Calculated properties

| compound | space group | system | method | net spin moment of the cell [μB] | largest spin moment on one atom [μB] |
|---|---|---|---|---|---|
| InNi2O4 | I41/amd | Ni-site Cu, 1/8 substitution | HSE06 hybrid DFT | 13 | 1.545 |
| Bi2SrO4 | C2/m | Bi-site Pd (site 2 of 2), 1/8 substitution | rVV10 | 1 | 0.371 |